Calculated properties

| crystal | functional | remark | highest occupied state energy referenced to the bulk valence-band maximum [eV] | lowest unoccupied level relative to the bulk CBM [eV] |
|---|---|---|---|---|
| the Σ43 (335)[1-10] symmetric tilt grain boundary in diamond-cubic Si | r2SCAN | from thin grains and few k-points, so it can be tenths of an eV off; may depend on the cell's size | -0.13 | 0.10 |